## Mg3Y3Rh2Zn (space group P-62m), (10-10) surface, 12.8 Å film
HSE06 results
remark: doubtful: it includes the strain energy of another functional's geometry
specific surface energy: 1.16 J/m²

## BaAgSeF (space group No. 129), (100) facet, 4.3 Å film
optPBE-vdW results
remark: doubtful: it includes the strain energy of another functional's geometry
specific surface energy: 0.65 J/m²

## Ta2S3 (space group No. 11), (110) facet, 5.7 Å film
r2SCAN+SOC results
remark: doubtful: it includes the strain energy of another functional's geometry
specific surface energy: 0.43 J/m²

## MgMnBi2S4Br2 (space group No. 12), (100) facet, 12.5 Å film
r2SCAN results
remark: not the ground state
specific surface energy: 0.40 J/m²

## MgSc2Co (space group No. 123), (110) facet, 4.4 Å film
HSE06 results
remark: doubtful: it includes the strain energy of another functional's geometry
specific surface energy: 1.36 J/m²

## ZrNiB4 (space group No. 65), (110) facet, 11.2 Å film
AM05 results
remark: doubtful: it includes the strain energy of another functional's geometry
specific surface energy: 3.52 J/m²

## CaO2 (space group No. 71), (001) facet, 6.8 Å film
PBEsol results
specific surface energy: 0.77 J/m²

## HfTiSi (space group No. 189), (10-10) facet, 12.0 Å film
r2SCAN+SOC results
specific surface energy: 2.55 J/m²